First-principles data

mBEEF gives a bromine-for-tellurium substitution (site 3 of 3) in gold gallium telluride Au₂GaTe₃ in Cc, no. 9 (1 in 18) (remark: doubtful: it includes the strain energy of another functional's geometry) a substitution energy of -0.36 eV.

PBEsol gives an iron-for-nickel substitution in NiB₂SiO₆ in R3̄, no. 148 (1 in 7) a substitution energy of -0.26 eV.

LDA gives a manganese-for-bismuth substitution in Bi₂Sb₂SeTe₅ in C2/m, no. 12 (1 in 6) (remark: doubtful: it includes the strain energy of another functional's geometry) a substitution energy of 0.76 eV.

r2SCAN predicts that a gold-for-zinc substitution in Ba-Zn-Sn compound BaZnSn₂ in C2/c, no. 15 (1 in 8) has a substitution energy of -0.53 eV.

PBEsol gives Al substituting for Ge in TiRh4Zn2Ge in P4/mmm (1 in 4) a substitution energy of -1.21 eV.

GAM predicts that substitutional manganese (site 1 of 2) in Ge in P4₃2₁2, no. 96 (1 in 48) (remark: doubtful: it includes the strain energy of another functional's geometry) has a substitution energy of 1.75 eV.

r2SCAN+rVV10 predicts that a fluorine-for-oxygen substitution (site 7 of 8) in calcium ruthenium oxide Ca₂Ru₃O₈ in P1, no. 1 (1 in 16) (remark: doubtful: it includes the strain energy of another functional's geometry) has a substitution energy of -0.95 eV.

PBEsol predicts that N substituting for O in MgZr3O in Pm-3m (1 in 8) has a substitution energy of 1.30 eV.

PBEsol predicts that an arsenic-for-tin substitution (next to 4 Si) in ordered Si₀.₅Ge₀.₂₅Sn₀.₂₅ in P1, no. 1 (1 in 8) has a substitution energy of -0.35 eV.

HSE06 predicts that a lithium-for-zinc substitution in V-Zn-Ga compound VZn₃Ga₃ in R3̄m, no. 166 (1 in 12) has a substitution energy of -0.22 eV.

PET-OMat-S (machine-learned potential) predicts that Mg substituting for Zn in Ca3Zn2As4 in C2/m (1 in 8) has a substitution energy of -0.44 eV.

HSE06 gives a gold-for-palladium substitution in cesium palladium telluride Cs₂PdTe₂ in Pbam, no. 55 (1 in 8) a substitution energy of 1.34 eV.

PET-OMat-S+D3(BJ) (machine-learned potential) gives an indium-for-gallium substitution (site 3 of 4) in ordered GaP₀.₁₂₅As₀.₈₇₅ in P2, no. 3 (1 in 16) a substitution energy of 0.38 eV.

r2SCAN+D3(BJ)-ATM+SOC gives Sn substituting for Sb in In3GaAs2Sb2 in Pmm2 (1 in 8) (remark: doubtful: it includes the strain energy of another functional's geometry) a substitution energy of 0.91 eV.

PBEsol predicts that a zirconium-for-hafnium substitution (14-fold site) in hafnium nickel germanide Hf₄NiGe₄ in C2/m, no. 12 (1 in 12) has a substitution energy of -0.30 eV.

PET-MAD-S 1.6 (machine-learned potential) gives a gallium-for-germanium substitution in HfRh₆Ge₃P in P6̄m2, no. 187 (1 in 9) a substitution energy of 0.06 eV.

SevenNet-0 (machine-learned potential) gives a lead-for-germanium substitution (site 3 of 3) in K₂Cu₃Ge₅O₁₄ in P1̄, no. 2 (1 in 5) a substitution energy of 3.18 eV.

PBEsol predicts that a gold-for-palladium substitution in barium palladium phosphide BaPd₂P in I4₁/amd, no. 141 (1 in 16) has a substitution energy of 0.06 eV.

r2SCAN predicts that a cobalt-for-manganese substitution (3-fold site) in manganese carbide Mn₂₃C₆ in Fm3̄m, no. 225 (1 in 23) (remark: doubtful) has a substitution energy of -0.07 eV.

PBEsol+D3(BJ) predicts that a lead-for-indium substitution (site 2 of 3) in indium telluride InTe in C2/m, no. 12 (1 in 18) (remark: doubtful: it includes the strain energy of another functional's geometry) has a substitution energy of 0.68 eV.

r2SCAN+D3(BJ) predicts that a scandium-for-gallium substitution (site 2 of 2) in γ-GaSe (1 in 14) has a substitution energy of -1.03 eV.

PBEsol predicts that a cobalt-for-nickel substitution in magnesium titanium nickel antimonide MgTiNi₂Sb₂ in I4̄2d, no. 122 (1 in 8) (remark: doubtful: it relaxed to a cell whose proportions differ from the given one's by over 8%) has a substitution energy of 0.41 eV.

r2SCAN predicts that a palladium-for-platinum substitution in barium platinum germanide BaPtGe₃ in I4mm, no. 107 (1 in 5) has a substitution energy of 0.45 eV.

r2SCAN gives a manganese-for-ruthenium substitution in Sc-Hf-Ru-Ni compound ScHfRuNi in F4̄3m, no. 216 (1 in 8) a substitution energy of 1.77 eV.

LDA gives Pb substituting for In in MgRh3In2 in P4/mmm (1 in 8) (remark: doubtful: it includes the strain energy of another functional's geometry) a substitution energy of 1.23 eV.

HSE06 gives a molybdenum-for-palladium substitution (site 1 of 2) in D022 TaPd₃ in I4/mmm, no. 139 (1 in 27) a substitution energy of 2.07 eV.

PBEsol predicts that P substituting for Ge (site 4 of 4) in Si5CGe4 in P1 (1 in 12) (remark: doubtful: this method may have relaxed the cell to another structure than the given one) has a substitution energy of -0.07 eV.

SevenNet-l3i5 (machine-learned potential) gives an arsenic-for-silicon substitution (site 9 of 10) in SnGeSi₁₀ in P3m1, no. 156 (1 in 40) a substitution energy of 0.48 eV.

optPBE-vdW predicts that P substituting for Se in SnGeSeTe in Cm (1 in 9) (remark: doubtful: it includes the strain energy of another functional's geometry) has a substitution energy of 1.09 eV.

PBEsol gives a silver-for-gold substitution in Rh-Au-Zn compound Rh₃AuZn₄ in Pmmm, no. 47 (1 in 4) a substitution energy of 0.31 eV.

TM gives an arsenic-for-selenium substitution (site 4 of 6) in TeSe₃O in P1, no. 1 (1 in 18) (remark: doubtful: it includes the strain energy of another functional's geometry) a substitution energy of 1.05 eV.

SevenNet-0+D3(BJ) (machine-learned potential) predicts that a copper-for-zinc substitution in lithium zinc chloride LiZnCl₃ in Cmc2₁, no. 36 (1 in 6) has a substitution energy of 2.18 eV.